First-principles data

GGA-PBEsol predicts that the (001) NiCu surface [C2/m] (7.7 Å film) has a density of electronic states g(E) within roughly 0.2 eV on either side of the Fermi level of 1.229 states/eV per atom, a spin polarization near the Fermi level of -36.56 % and a largest local magnetic moment (spin contribution) of 0.263 Bohr magnetons.